First-principles data

crystal & space group & case & expt. & theory & remark & mean electron effective mass [m_e] \\
\hline
Cs$_2$GeCl$_5$Br & I4mm & under uniaxial strain of +1.5% in the [001] direction & - & DFT (PBEsol) & - & 0.55 \\
MgB2SiN4 & I-42m & - & - & mBJ & - & 0.47 \\
wurtzite zinc selenide & P6$_3$mc & under uniaxial strain of -1.5% in the [11$\bar{2}$0] direction & unstrained ZnSe (zincblende): electron mass = 0.17 m_e (density-of-states) & DFT (PBEsol) & - & 0.10 \\
BeAs$_2$ (beryllium arsenide) & C2/c & - & - & hybrid DFT (HSE06) & - & 0.38 \\
NaAlSiS4 & I-4 & on the lattice of AgAlSiS4 & - & MS0 & - & 0.69 \\
SrGaSiH & P3m1 & (10$\bar{1}$0) in-plane biaxial strain of +1.2% & - & MS2 & - & 0.27 \\
RuAgF$_6$ (ruthenium silver fluoride) & P$\bar{3}$1c & under 20 GPa pressure & - & hybrid DFT (HSE06) & - & 2.46 \\
Sc2GeO5 & C2/c & -1% uniaxial strain along [010] & - & AM05 & - & 1.12 \\
C$_{15}$H$_{10}$O$_2$ & P$\bar{1}$ & - & - & HSE06+D3 & doubtful & 3.57 \\
C$_7$H$_5$N$_3$S$_6$ & P$\bar{1}$ & - & - & DFT-LDA & doubtful & 1.97 \\
SnGe3Se3Te & Pm & - & - & DFT-LDA & - & 0.42 \\
ordered KAlS$_{1.5}$Te$_{0.5}$ & C2 & - & - & DFT (r2SCAN) & - & 0.32 \\
wurtzite magnesium telluride & P6$_3$mc & -4.5% uniaxial deformation along [11$\bar{2}$0], cell otherwise fixed & - & MS0 & - & 0.20 \\
C$_4$H$_4$AlI$_3$N$_2$ & P$\bar{1}$ & constrained to the C$_4$H$_4$GaI$_3$N$_2$ lattice & - & r²SCAN+rVV10 & doubtful & 4.57 \\
CsInTe$_2$ (cesium indium telluride) & Ama2 & - & - & DFT (r2SCAN) & - & 0.78 \\
W3MoSe6Te2 & Pmm2 & +4.5% shear strain between [010] and [001] & - & optB88-vdW & - & 0.62 \\